formula & symmetry & case & method & remark & result \\
\hline
reaction Ir(EtCp)(cod)* → Ir(cyclo[C(CHCH3)CHCHCHCH])(cod)* + H* on Ir(111) precovered with 0.6 (EtCp) per nm² & - & 1.61 nm² cell, cod: 1,5-cyclooctadiene & RPBE//rev-vdW-DF2 & any barrier to entering the layer is left out & TS energy vs. gas-phase reactant 1.66 eV \\
*N(CH$_{3}$)$_{2}$ → *CH$_{3}$NCH$_{2}$ + *H over W(110) & - & - & RPBE//rev-vdW-DF2 & not checked against measurements & surface reaction energy ΔE, each adsorbate in its own cell -0.86 eV \\
Zr & P63/mmc & O trapped at a vacancy, vacancies in equilibrium, under 1 bar each of H2O and H2, if no compound forms & RPBE on rescaled r2SCAN geometries & not checked against measurements; a site further from the vacancy may bind it more; beyond the dilute limit, so only a formal value & common logarithm of the equilibrium O-to-host atom ratio in solid solution at 100 °C 10.9; common logarithm of the equilibrium O-to-host atom ratio in solid solution at 400 °C 5.5; common logarithm of the equilibrium O-to-host atom ratio in solid solution at 800 °C 3.2 \\
single H$_{2}$O molecule on a suspended graphene membrane with one hydrogen-passivated pore (six atoms of one ring removed, 6 edge sites, one H per site) & - & - & r2SCAN+rVV10 & - & zero-point vibrational energy (ZPVE) correction at the penetration transition state, referenced to the free gas 0.106 eV \\
AgCl(N$_{2}$) → Ag(N$_{2}$) + Cl (gas phase) & - & - & r2SCAN-D4//ωB97X-D3(BJ) & not checked against measurements; a ligand is only loosely held, with no true bond & bond dissociation energy at 0 K 3.85 eV \\
formation of GeCl and HCl from GeCl$_{2}$ and a free H atom via gas-phase abstraction & - & - & CCSD(T)//ωB97X-D3(BJ) & the same calculation in ωB97M-V missed its lab check on activation energies; its basis overbinds saddles with such heavy atoms, so the barrier is probably too low & H(TS) − H(separated reactants) at 298 K on the doublet (S = 1/2) surface -8.8 kJ/mol \\
reaction Ta((CH3)3CN)(N(CH3)2)3(g) + 6 Al(CH3CH(CH2)CH3)3(g) → Al3Ta(s) + 3 Al(CH3CH(CH2)CH3)2(N(CH3)2)(g) + (CH3)3CNH2(g) + 5 CH3CH(CH3)CH3(g) + 7 CH3C(CH2)CH3(g) & - & - & optB88-vdW//rev-vdW-DF2 & this method missed its lab check, putting depositions too far uphill & ZPE-uncorrected reaction energy (electronic energies only) 0.24 eV; Gibbs free energy change at 200 °C for gaseous reactants and products each at 1 bar -6.49 eV; Gibbs free energy change at 300 °C for gaseous reactants and products each at 1 bar -7.83 eV; Gibbs free energy change at 400 °C for gaseous reactants and products each at 1 bar -9.14 eV \\
Ta2C & P-3m1 & Ni on C's site, rich limits set by the pure elements or spontaneous vacancies, ignoring other compounds & PBEsol on r2SCAN geometries & not checked against measurements & solution energy of Ni under Ta-rich conditions, relative to bulk Ni 3.31 eV; solution energy of Ni under C-rich conditions, relative to bulk Ni 5.31 eV \\
alpha-quartz silicon dioxide & - & pair made of hydrogen at an interstitial site and a fluorine-on-oxygen substitution, charge 0, C1 symmetry, atom: the defect's H, with 1 Si as neighbours & r²SCAN & - & single-atom spring constant k$_{max}$ along the stiffest direction with all other atoms clamped 22.7 eV/Å²; on-site force constant along the intermediate principal axis (all other atoms fixed) 3.21 eV/Å²; self-force constant along the softest principal axis with the rest of the lattice frozen 2.95 eV/Å²; ΔZPE (H − D, harmonic approximation) 76 meV \\
the gas-phase dissociative ionization e⁻ + MgH(NH2) → MgH + NH2⁺ + 2 e⁻ & - & - & CCSD(T)//ωB97X-D3(BJ) & not checked against measurements & reaction threshold energy from thermochemistry at 0 K 14.79 eV \\
Cu$_{2}$O(100) with 5.6 bridging OH/nm² (model of native copper oxide) & - & reaction O-H* + HfCp2Me2 → O-Hf(C5H5)2Me* + CH4 (HfCp2Me2 = bis(cyclopentadienyl)dimethylhafnium), 1.43 nm² cell, gas at 10 Pa & transition-state theory on rev-vdW-DF2//r2SCAN+rVV10 & this method missed its lab check on sticking probabilities & Arrhenius E$_{a}$ of the reaction from the adsorbed state at 250 °C 0.40 eV; common logarithm of the forward reaction rate coefficient (per second, from the adsorbed state) at 250 °C 7.2; log k$_{b}$ (base 10, backward reaction, s⁻¹) at 250 °C -8.9; log10 of the reaction probability at 250 °C -4.0 \\
reaction [SiF$_{3}$–OB(OH)$_{3}$]⁻(aq) + HF$_{2}$⁻(aq) (Si–O cleavage, borosilicate glass cluster model) & - & 3 further explicit waters, etchant at 1 mol/L, associative path & PBE0-D3(BJ)/SMD//B3LYP-D4 & this method missed its lab check; continuum solvation is poor at so high a charge & Gibbs free energy of the reactant complex relative to the separated reactants at 25 °C 28.9 kJ/mol; relative Gibbs energy of TS1 (Si-F formation, 25 °C, separated reactants taken as zero) 38.7 kJ/mol; ΔG for forming the first intermediate, an adduct, from the separate reactants at 25 °C -2.3 kJ/mol; Gibbs free energy of TS2 (Si–O bond formation with H transfer) relative to the separated reactants at 25 °C 29.1 kJ/mol; Gibbs free energy of the second intermediate (adduct) relative to the separated reactants at 25 °C 4.5 kJ/mol; ΔG‡ for H transfer via TS3 measured from the separated reactants at 25 °C 1.4 kJ/mol \\
substrate-free Hf$_{0.5}$Zr$_{0.5}$O$_{2}$ film 5 cation layers thick, cut parallel to the (111) plane of the monoclinic P21/c crystal & - & Hf and Zr in alternate planes, with 1 HCl taken up on each face per 49 Å² cell & r2SCAN on r2SCAN+rVV10 geometries & not checked against measurements & E$_{surf}$ (mean of both faces, relative to the crystal and free HCl at 0 K) 0.79 J m⁻²; energy above the monoclinic bulk (space group P21/c), with HCl referenced to the free molecule at 0 K 242.0 meV per cation; [E(slab + n HCl) − E(bare slab) − n E(HCl)]/n -1.892 eV \\
rutile TiO2 & - & (100) film strained 50% of the way to the lattice of RuO2, space group Pnn2, the ideal rutile cell's axes, single domain at 0 K and fixed strain & LDA & the same calculation in r2SCAN+rVV10 missed its lab check; functionals disagree on how polar it is; the cell is polar, so this may be a frozen ferroelectric's response; undoped rutile TiO2 comes out much too soft & isotropic average of the static dielectric tensor 560; zero-frequency dielectric constant for E ⊥ film plane 294; zero-frequency relative permittivity along a 294; static permittivity ε$_{b}$ 258; static dielectric constant along c 1120 \\
C at the asymmetric 35.4° grain boundary (1 -4 1)/(-11 -4 5) (Σ27) in fcc Cu & - & lowest arrangement found, 9.83 solute atoms per nm² & PBEsol + Landauer transport & the same calculation in r2SCAN missed its lab check on pure metals' clean boundaries; the solute changed the boundary's structure; a lower structure may exist & RA_doped − RA_clean 0.498 fΩ m²; RA product 0.665 fΩ m²; mean electron reflectivity 43.0 %; area-normalised Landauer conductance, G/A 0.6461 ×10¹⁵ S/m² \\
H at an interstitial site in amorphous In-Ga-Zn oxide (In:Ga:Zn = 1:1:4 at. ratio) & - & charge -1, as a hydroxyl whose O is bonded to Zn at 2.01 Å, Zn at 2.06 Å, Zn at 2.08 Å, with the next O 1.54 Å from H & r²SCAN & a learned potential made the glass; this method's wavenumbers just missed their lab check & O-H stretching mode frequency (harmonic) 2575 cm^-1; O–H distance 1.025 Å; net Bader charge of H 0.62 e \\
gallium(III) arsenide (GaAs) & - & potassium-on-gallium substitution, charge -2, K relaxed off the site, no free-carrier scattering, 1e20 defects/cm³ & r2SCAN + T-matrix and Boltzmann transport & this method missed its lab check on dopants that give free carriers; the defect's scattering is probably a little low; rough, as an atom is too loosely held to be harmonic & κ$_{L}$ reduction at 300 K 64 %; increase in inverse thermal conductivity at 300 K 41 m K/kW \\
two-atom system of uncharged In and Ir in free space & - & lowest electronic state found, relative to the separate atoms & scalar-relativistic MP2 & not checked against measurements; lacks spin-orbit coupling, which matters here & V(r = 1.1 Å) 188.2 eV; V(r = 1.2 Å) 120.9 eV; V(r = 1.3 Å) 77.59 eV; V(r = 1.4 Å) 49.43 eV; V(r = 1.5 Å) 30.81 eV; V(r = 1.6 Å) 18.53 eV \\
atomic P adsorbed on Co/Si-terminated CoSi2(110) & - & - & optB88-vdW//rev-vdW-DF2 & the same calculation in rev-vdW-DF2 missed its lab check & ΔE$_{form}$ (ref. PH$_{3}$(g) and H$_{2}$(g)) -1.03 eV \\
Ru (0001), bare & - & reaction HfCp(NMe2)3 → C11H22HfN3* + H* (by C-H scission; HfCp(NMe2)3 = (cyclopentadienyl)tris(dimethylamido)hafnium) at a full inhibitor layer of HCOOH (bound by HCOOH → CHO2* + ½ H2; 7.6 per nm²), less one molecule per cell,, 1.57 nm² cell, gas at 10 Pa & transition-state theory on optB88-vdW//r2SCAN+rVV10 & not checked against measurements; a product has no bond to the surface, and might desorb; an unconfirmed saddle; assumes that the H is carried off; the inhibitors move aside, over an unknown barrier; with estimated vibrations & log10 of the net rate per site in s⁻¹ at 150 °C, for this reaction in the absence of competing ones -3.6; log10 of the net rate per site in s⁻¹ at 250 °C, for this reaction in the absence of competing ones -4.3; log10 of the net rate per site in s⁻¹ at 350 °C, for this reaction in the absence of competing ones -4.7 \\
the second transition state in the aqueous cleavage of the B-O bond of B(OH)2-OPO(OH)2 (a cluster model of borophosphosilicate glass) by acid hydrolysis with H3O⁺ & - & 3 further explicit waters, etchant at 1 mol/L, associative path; at this point: H transfer & B3LYP-D4/C-PCM & - & B–O distance to the leaving group 1.524 Å; imag. freq. (abs. value) 522 cm^-1 \\
HfN & Fm-3m & randomly placed B atoms on N sites, 12.0 per 100 lattice sites, or 24% of the N sites & PBEsol & - & typical spacing from one boron atom to the closest other boron atom 3.24 Å; typical separation of B from its nearest N neighbour 3.20 Å; typical separation of B from its nearest Hf neighbour 2.26 Å; typical spacing from one nitrogen atom to the closest other nitrogen atom 3.16 Å; typical separation of N from its nearest Hf neighbour 2.25 Å; typical spacing from one hafnium atom to the closest other hafnium atom 3.19 Å \\
clean (100) surface of silicon with p(2×2) ordering of buckled dimers & - & I atom (in H2ISi; bonded to Si, and to Si of the surface) of reacted SiH2I2 (split into H2ISi (on Si) and I (on Si)), coverage 0.85 per nm² & r2SCAN ΔSCF on r2SCAN+rVV10 geometries & its lab check passed, but had no case like this; other products may be lower & I 3d5/2 binding energy (referenced to the vacuum level of the adsorbate-free surface, calibrated to one measured line) 625.83 eV \\
polar orthorhombic (Pca21) ZrO2 with Mg on 3.12% of the cation sites and compensating vacancies on 1.56% of the O sites & - & clamped to the polar phase's (001) plane at +3% biaxial strain, in its own lowest orientation, one quasi-random Zr31MgO63 cell & r2SCAN+rVV10 & - & CN_eff(Mg) 5.0; average bond length of Mg 2.089 Å; CN_eff(Zr) 6.4; average bond length of Zr 2.150 Å; CN_eff(O) 3.3; average bond length of O 2.149 Å \\